Calculated properties

Y2ZrAl6 (P6/mmm) by PET-OMat-S (machine-learned potential) (remark: without LO-TO splitting) → highest zone-center phonon frequency 405 cm⁻¹
La$_{2}$YScO$_{6}$ (R3) by HSE06 (remark: doubtful) → mean electron effective mass 0.66 electron masses